DFT results

1. the reaction Al(CH3)Cl2* → Al(CH3)Cl* + Cl* on Al/Cu-terminated η2-CuAl(001) (axes b < c < a): rev-vdW-DF2 (remark: this method puts whole depositions too far uphill) ΔrE for separately adsorbed species 0.22 eV
2. hydroxylated monoclinic HfO2(-111), with 2.3 terminal OH and 2.3 bridging OH per nm², band of the antisymmetric C-F stretch of CF bonded to C and two F (the lower in wavenumber of 2 such; one mode per cell) at the reacting site after the step OH* + CF3COOH → O2CCF3* + H2O, 1.3 nm² cell: PBEsol (remark: not checked against measurements; the product may have lower forms) infrared band strength per cell for out-of-plane polarisation 6.9 km/mol
3. Be at the coincidence interface of Cu(111) with Ru(0001), one solute atom per 0.72 nm², matched at 13:12 surface cells, rotated by 16.1°, Ru strained by -2.7% and -2.7%: PBEsol (remark: not checked against measurements; an idealized interface, with no sites tried inside the Ru) solute segregation energy to the lowest-energy site from a substitutional site in bulk Cu (negative if bound) -0.26 eV
4. aluminum arsenide (space group F-43m), (111)[11-2] shear at a constant hydrostatic pressure of 4 GPa, other stress components relaxed, stress and strain relative to the hydrostatic state: r²SCAN volumetric strain at a shear strain of 42% -6.8 %, volumetric strain at a shear strain of 45.5% -8.0 %
5. Zr at the (10-13)[1-210] symmetric tilt grain boundary in hcp Ru, substituting on the most open Ru site, one solute atom per 0.67 nm²: r²SCAN (remark: this method missed its lab check) E_seg vs. substitutional solute in bulk Ru (E_seg < 0: segregation favored) -0.98 eV
6. [CrO2(OH)2](aq) + C2H5NO2(aq) = [CrO3(C2H5NO2)](aq) + H2O, ligand, in any protonation state: glycinate: r2SCAN-D4/SMD//B3LYP-D4 with 12 explicit outer waters (remark: not checked against measurements, and ωB97M-V/SMD's mean absolute error on binding constants is 2.5 log units; a species often fell apart among outer waters) logarithm of the equilibrium constant (log_10 K) at 25 °C 3.6
7. wurtzite AlN (space group P63mc), Sc on Al's site next to interstitial N, charge +1, Cs symmetry, local vibrational mode: the only one, mainly a stretch of N-N: r²SCAN change in harmonic vibrational frequency on ¹⁵N labelling of the ¹⁴N atom of the defect -28.7 cm-1, ¹⁴N → ¹⁵N isotope shift of the harmonic frequency for an N atom 1.26 Å from the defect N atom -24.2 cm-1
8. bond-breaking step Si2H6* → SiH3SiH2* + H* on iodine-precovered molybdenum (110), 6.2 I nm⁻², supercell area of 1.12 nm²: r2SCAN+rVV10//rev-vdW-DF2 (remark: the same calculation in rev-vdW-DF2 missed its lab check on clean surfaces' barriers; any barrier to entering the layer is left out; the saddle is mainly another motion than the bond's breaking; a reactant or product has no intact minimum) apparent activation energy relative to the gas-phase reactant -0.25 eV